Calculated properties

Q: What does PBEsol give for a (101) slab of TlSe-type TlInTe2 (thickness t = 5.4 Å)?
A: The mean distance to the nearest neighbour is 2.898 Å, the distance between the film's outermost nuclei is 3.409 Å and the shortest distance between two atoms is 2.788 Å.